According to DFT-PBE, tetragonal Al8CoY2 (space group P4/mmm, no. 123) has a frequency of the lowest Γ-point optical mode (negative values denote imaginary frequencies) of 108.7 cm⁻¹.
At the PET-MAD-S 1.6 (machine-learned potential) level, Os2InZn4Ga (space group R-3m) shows a frequency of the lowest Γ-point optical mode (negative values denote imaginary frequencies) of 41.99 cm⁻¹.
At the MACE-MPA-0 (machine-learned potential) level, MgHgZnTe3 (space group P3m1) shows a frequency of the lowest Γ-point optical mode (negative values denote imaginary frequencies) of 25.09 cm⁻¹.
According to MACE-MPA-0 (machine-learned potential), FeIrNi2 (space group Fm-3m) has a frequency of the lowest Γ-point optical mode (negative values denote imaginary frequencies) of 126.7 cm⁻¹.
At the MACE-MPA-0 (machine-learned potential) level, ZrTiSiGe (space group Pm) shows a frequency of the lowest Γ-point optical mode (negative values denote imaginary frequencies) of 118.5 cm⁻¹.
At the DFT-PBEsol level, trigonal La2O2Se (space group P-3m1, no. 164) (+1% (10-10) biaxial strain, out-of-plane dimension fixed) shows a frequency of the lowest Γ-point optical mode (negative values denote imaginary frequencies) of 100.8 cm⁻¹, a mean high-frequency relative permittivity of 5.713 and a long-wavelength refractive index n∞ averaged over polarisation directions of 2.390.
According to PET-OMAD-S (machine-learned potential), CuO (space group P42/mmc) (-0.75% biaxial strain in the (001) plane) has a frequency of the lowest Γ-point optical mode (negative values denote imaginary frequencies) of 162.0 cm⁻¹.
According to DFT-PBE, rhombohedral KO3Cl (space group R3m, no. 160) (lattice parameters set to KO3Br values) has a frequency of the lowest Γ-point optical mode (negative values denote imaginary frequencies) of 63.50 cm⁻¹, a mean high-frequency relative permittivity of 2.267, a long-wavelength refractive index n∞ averaged over polarisation directions of 1.506 and an extraordinary minus ordinary refractive index of -0.122. As measured, unstrained KO3Cl (P21/m) has a size of the birefringence of 0.115 (at 589 nm). As measured, unstrained KO3Cl (monoclinic, P21/m) has a refractive index of 1.409 (at 589 nm, lower of two listed indices).
At the SevenNet-l3i5 (machine-learned potential) level, Al3InGaN5 (space group R3m) shows a frequency of the lowest Γ-point optical mode (negative values denote imaginary frequencies) of 79.24 cm⁻¹.
At the GFN1-xTB (tight binding) level, trigonal TiSi3C4 (space group P3m1, no. 156) shows a frequency of the lowest Γ-point optical mode (negative values denote imaginary frequencies) of 106.0 cm⁻¹.
At the DFT-PBEsol level, orthorhombic ZrTiO4 (space group Cmmm, no. 65) shows a frequency of the lowest Γ-point optical mode (negative values denote imaginary frequencies) of -182.7 cm⁻¹.
At the DFT-PBEsol level, rock-salt LaP (space group Fm-3m) (+1.2% biaxial strain in the (001) plane) shows a frequency of the lowest Γ-point optical mode (negative values denote imaginary frequencies) of 152.0 cm⁻¹.